Crystal; Symmetry; System; Theory; Remark; Result; observed
NaCl-type LuN; -; (001)-oriented surface, 11.9 Å thick film; GGA-PBE; -; "mean nearest-neighbour distance 2.311 Å; geometric slab thickness excluding atomic radii 9.377 Å; minimum atomic pair distance r_min 2.292 Å"; -
WMoN; Imma; (110) surface, 4.5 Å film; r²SCAN; -; γ_surf 2.91 J m⁻²; -
WMoVTaO11; R3m; -; r2SCAN+rVV10; doubtful: it includes the strain energy of another functional's geometry; ΔEf -2.41 eV per atom; -
Cs6OCl4; R-3c; sulfur-for-chlorine substitution (S_Cl) (8-fold site), site fraction 1/16; MACE-MPA-0 (machine-learned potential); -; energy of substitution 1.95 eV; -
Sn2GeSi; R3m; (11-20) surface, 6.5 Å film, hydrogen-capped; RPBE; -; computed lowest direct band-gap energy E_dir 1.471 eV; -
BiPt4La4Sb3; P-43m; -; GGA-PBEsol; -; "crystal density 10.13 g/cm^3; mean nearest-neighbour distance 2.924 Å; unit-cell edge length a 6.790 Å; average distance d_avg from Bi to the 4 nearest atoms 2.989 Å; average distance d_avg from Sb to the 4 nearest atoms 2.924 Å"; -
K2SbNbO6; Pm; neutral oxygen vacancy (V_O) (site 5 of 5), 30 atoms per supercell; HSE06@PBE; -; "computed largest eigenvalue gap in the neighborhood of the Fermi level 1.061 eV; computed electronic gap between occupied and empty levels 1.061 eV"; -
AlNaSi2O6 jadeite; -; -; PBE+D3; doubtful: it includes the strain energy of another functional's geometry; ΔEf -2.87 eV per atom; formation enthalpy -719.87 kcal/mol, or -3.1217 eV/atom (jadeite, 298 K)
PbGe3STe2Se; Pm; -; DFT-LDA; doubtful: it includes the strain energy of another functional's geometry; energy of mixing ΔE_mix (reference states: PbGe3SSe3 and PbGe3STe3, both in space group Pm) -7.675 meV atom⁻¹; -
ordered Sr0.5Ca0.5TiO3; I-42m; sodium-for-calcium substitution (Na_Ca), site fraction 1/4; r²SCAN; -; energy of substitution 4.84 eV; -
Hf2MgN3I; P4/mmm; neutral nitrogen vacancy (V_N) (6-fold site), 28 atoms per supercell; r²SCAN; -; density of states within about 0.4 eV of the Fermi energy 0.221 states/eV per atom; -
ZnCd6Te7; Cm; -; MACE-MPA-0 (machine-learned potential); -; "Voigt–Reuss–Hill shear modulus 12.83 GPa; VRH-averaged elastic modulus E 34.27 GPa; ν (Hill average) 0.336"; -
InCuSSe; Cc; (010)-oriented surface, 8.1 Å thick film; optB88-vdW; -; EA 4.59 eV; -
HfZrO4; I41/a; (110) surface, 5.4 Å film; RPBE; doubtful: it includes the strain energy of another functional's geometry; γ_surf 1.30 J m⁻²; -
cubic GaN; -; neutral nitrogen vacancy (V_N), supercell of 32 atoms, under nitrogen-rich conditions; GGA-PBEsol; -; formation energy 3.89 eV; -
trirutile Ta2CoO6; -; -; GGA-PBEsol; -; largest single-site spin moment (m_max) 2.548 μ_B; -
ordered In0.5Al0.5As0.5Sb0.5; R3m; (11-20)-oriented surface, 8.6 Å thick film; DFT-LDA; -; computed lowest direct band-gap energy E_dir 1.025 eV; -
Ge3C; P3m1; (11-20)-oriented surface, 9.0 Å thick film; GGA-PBEsol; -; work function 4.49 eV; -
AlYN2; R3m; -; HSE; -; computed lowest direct band-gap energy E_dir 3.434 eV; -
ordered PtGe0.5Si0.5; Pmc2_1; (010)-oriented surface, 6.1 Å thick film; GGA-PBE; -; density of states within about 0.2 eV of the Fermi energy 0.539 states/eV per atom; -
WC-type NbN; P-6m2; (11-20)-oriented surface, 5.9 Å thick film; MACE-MPA-0 (machine-learned potential); -; γ_surf 2.38 J m⁻²; -
perovskite ScGdO3; -; (001)-oriented surface, 8.2 Å thick film; rigid-ion Morse (force field); -; γ_surf 1.45 J m⁻²; -
ordered Ge2Sn0.5Si0.5N4; R3m; neutral antisite silicon on the germanium sublattice (Si_Ge) (6-fold site), 28-atom supercell, elemental reference states; MACE-MPA-0 (machine-learned potential); -; formation energy -2.14 eV; -
Ru2NbTi; Fm-3m; -; GGA-PBEsol; doubtful; density of states within about 0.4 eV of the Fermi energy 0.850 states/eV per atom; -